DFT results

With LAK on r²SCAN geometries, we obtain for SiC (polytype 3C, space group F-43m, dopant N, C-site dopant occupancy 6.25%, concentration 3.0×10²¹ cm⁻³) (periodic array of neutral dopants, at the undoped r2SCAN lattice, no spin-orbit coupling) (remark: the same calculation in HSE06 missed its lab check) a calculated band gap change of the undoped host at the same electron concentration in a jellium background of -0.103 eV, an optical effective mass for the same electron doping modelled by a uniform neutralising background instead of dopants of 0.414 m₀ and an unscreened plasma frequency of the undoped host with the same number of electrons in a jellium background of 3.17 eV.
Calculations on 3.0×10²¹ cm⁻³ P-doped SiC (polytype 4H, P63mc, Si-site dopant fraction 6.25%) (periodic array of neutral dopants, site beside 4 C (quasi-cubic), at the undoped r2SCAN lattice, site symmetry 3m, no spin-orbit coupling) with LAK on r²SCAN geometries (remark: the same calculation in HSE06 missed its lab check; another form is close in energy, and other methods may prefer it) yield a calculated band gap change of the undoped host at the same electron concentration in a jellium background of -0.080 eV, an optical effective mass for the same electron doping modelled by a uniform neutralising background instead of dopants of 0.517 m₀ and an unscreened plasma frequency of the undoped host with the same number of electrons in a jellium background of 2.84 eV.